Crystal & Symmetry & Functional & Result \\
\hline
Ca2AgZn3Al4 & P-4m2 & r²SCAN & nearest neighbours (Zn–Al) 2.50 Å; nearest neighbours (Ag–Al) 2.58 Å; nearest neighbours (Ca–Zn) 3.21 Å \\
Co2FeF6 & P42/mnm & r2SCAN+U & nearest neighbours (Co–F) 2.01 Å; nearest neighbours (Fe–F) 2.02 Å \\
KMnW2O8 & C2/m & r2SCAN+U & nearest neighbours (W–O) 1.74 Å; nearest neighbours (Mn–O) 1.91 Å; nearest neighbours (K–O) 2.81 Å \\
La4BiAsS2 & P2/m & r2SCAN+rVV10 & nearest neighbours (La–S) 2.96 Å; nearest neighbours (La–As) 3.07 Å; nearest neighbours (La–Bi) 3.18 Å \\
KCO & I4/mmm & r²SCAN & nearest neighbours (C–C) 1.23 Å; nearest neighbours (C–O) 1.30 Å; nearest neighbours (K–O) 2.63 Å \\
Cs4HTeBr & I4mm & r2SCAN+rVV10 & nearest neighbours (Cs–H) 2.87 Å; nearest neighbours (Cs–Te) 3.69 Å; nearest neighbours (Cs–Br) 3.71 Å \\
YRhZnSi2 & I-4m2 & r²SCAN & nearest neighbours (Si–Si) 2.35 Å; nearest neighbours (Rh–Si) 2.44 Å; nearest neighbours (Zn–Si) 2.44 Å; nearest neighbours (Y–Si) 3.05 Å \\
Rb2BaCeS4 & Imma & r2SCAN+rVV10 & nearest neighbours (Ce–S) 2.70 Å; nearest neighbours (Ba–S) 3.11 Å; nearest neighbours (Rb–S) 3.23 Å \\
ScTi6Ge4 & R-3m & r²SCAN & nearest neighbours (Sc–Ge) 2.66 Å; nearest neighbours (Ti–Ge) 2.68 Å \\
LaNi4B & P6/mmm & r²SCAN & nearest neighbours (Ni–B) 2.04 Å; nearest neighbours (Ni–Ni) 2.51 Å; nearest neighbours (La–Ni) 2.91 Å \\
SrCaZn3 & Cmcm & r²SCAN & nearest neighbours (Zn–Zn) 2.60 Å; nearest neighbours (Ca–Zn) 3.10 Å; nearest neighbours (Sr–Zn) 3.34 Å \\
CaPb2(BO3)2 & C2/m & r²SCAN & nearest neighbours (B–O) 1.35 Å; nearest neighbours (Ca–O) 2.32 Å; nearest neighbours (Pb–O) 2.44 Å \\
SrRhIrSn2 & P4/nmm & r²SCAN & nearest neighbours (Ir–Sn) 2.65 Å; nearest neighbours (Rh–Sn) 2.65 Å; nearest neighbours (Sr–Sn) 3.42 Å \\
Ta9O21(PO4) & I-4 & r²SCAN & nearest neighbours (P–O) 1.54 Å; nearest neighbours (Ta–O) 1.81 Å \\
6H-LiBa3Ir2O9 & - & r²SCAN & nearest neighbours (Ir–O) 1.89 Å; nearest neighbours (Li–O) 2.11 Å; nearest neighbours (Ba–O) 2.90 Å \\
Gd6SeO12 & R-3 & r²SCAN & nearest neighbours (Se–O) 1.85 Å; nearest neighbours (Gd–O) 2.21 Å \\
Li2C2O4 & P21/c & r²SCAN & nearest neighbours (C–O) 1.25 Å; nearest neighbours (Li–O) 1.94 Å \\
Sr2MgZn2 & C2/c & r²SCAN & nearest neighbours (Zn–Zn) 2.57 Å; nearest neighbours (Mg–Zn) 2.95 Å; nearest neighbours (Sr–Zn) 3.36 Å \\
CsRbSnCl6 & P312 & r2SCAN+rVV10 & nearest neighbours (Sn–Cl) 2.45 Å; nearest neighbours (Rb–Cl) 3.23 Å; nearest neighbours (Cs–Cl) 3.44 Å \\
CaNb2Al4 & I4/mmm & r²SCAN & nearest neighbours (Nb–Nb) 2.68 Å; nearest neighbours (Al–Al) 2.75 Å; nearest neighbours (Ca–Al) 3.01 Å \\
Zn3Ni2Mn4O12 & C2/c & r2SCAN+U & nearest neighbours (Mn–O) 1.88 Å; nearest neighbours (Zn–O) 1.95 Å; nearest neighbours (Ni–O) 2.01 Å \\
Sr5Sn2 & C2/c & r²SCAN & nearest neighbours (Sr–Sn) 3.34 Å \\
C30H32N4O2S2 & P-1 & r2SCAN+rVV10 & nearest neighbours (H–N) 1.03 Å; nearest neighbours (C–H) 1.08 Å; nearest neighbours (C–O) 1.33 Å; nearest neighbours (C–N) 1.34 Å; nearest neighbours (C–C) 1.35 Å; nearest neighbours (C–S) 1.68 Å \\
MnNiRh6 & P4/mmm & r²SCAN & nearest neighbours (Rh–Rh) 2.64 Å; nearest neighbours (Ni–Rh) 2.65 Å; nearest neighbours (Mn–Rh) 2.67 Å \\
BaPbGeS4 & P21/m & r2SCAN+rVV10 & nearest neighbours (Ge–S) 2.20 Å; nearest neighbours (Pb–S) 2.89 Å; nearest neighbours (Ba–S) 3.14 Å \\
ordered Hf0.5Zr0.5Rh & Amm2 & r²SCAN & nearest neighbours (Zr–Rh) 2.65 Å; nearest neighbours (Hf–Rh) 2.68 Å \\
CoMnGaO4 & P4122 & r2SCAN+U & nearest neighbours (Mn–O) 1.94 Å; nearest neighbours (Ga–O) 1.95 Å; nearest neighbours (Co–O) 1.97 Å \\
NiPd4Cu5 & P4/mmm & r²SCAN & nearest neighbours (Ni–Cu) 2.45 Å; nearest neighbours (Pd–Cu) 2.58 Å \\
Li2TeI6 & R-3 & r2SCAN+rVV10 & nearest neighbours (Te–I) 2.96 Å; nearest neighbours (Li–I) 2.97 Å \\
RbPaSeS2 & P4/mmm & r2SCAN+rVV10 & nearest neighbours (Pa–S) 2.61 Å; nearest neighbours (Pa–Se) 2.75 Å; nearest neighbours (Rb–Se) 3.70 Å \\
Na2In2GeS6 & Cc & r2SCAN+rVV10 & nearest neighbours (Ge–S) 2.21 Å; nearest neighbours (In–S) 2.45 Å; nearest neighbours (Na–S) 2.74 Å \\
CaGa2SiN4 & I-42m & r²SCAN & nearest neighbours (Si–N) 1.74 Å; nearest neighbours (Ga–N) 1.99 Å; nearest neighbours (Ca–N) 2.30 Å \\